DFT results

Task: estimate the LAK on r2SCAN geometries result for a Ga atom (bonded to 4 O at 1.81 to 1.90 Å) in underdense amorphous InGaZnO4 of density 4.75 g/cm³ (sample 5, generated by quenching, no defect introduced) (remark: such values missed their lab check; a learned potential made the glass).
Answer: ⁷¹Ga quadrupole coupling constant (C_Q) 18.7 MHz